Calculated properties

MACE-MPA-0 (machine-learned potential) gives cubic CaFeO3 (Pm-3m) (at the lattice parameters of SrFeO3) a wavenumber of the lowest-lying optical phonon at the Brillouin zone centre (negative if imaginary) of -101.4 cm⁻¹. PBEsol gives In3Al2GaSb6 (C2/m) a calculated bandgap energy of 0.00 eV.